{"formula": "HfZrGeSiO8", "sg": "I-4", "xc": "PBEsol", "remark": "doubtful", "hole mass (harmonic mean over directions) [m_e]": 1.481}
{"formula": "HfS₄Zr", "sg": "Pc", "xc": "LDA", "hole mass (harmonic mean over directions) [m_e]": 0.354}
{"formula": "HfO₈Sn₂Ti", "sg": "P3m1", "xc": "PBE", "remark": "doubtful", "hole mass (harmonic mean over directions) [m_e]": 3.958}
{"formula": "AuBr", "sg": "P42/ncm", "xc": "LDA", "hole mass (harmonic mean over directions) [m_e]": 0.931}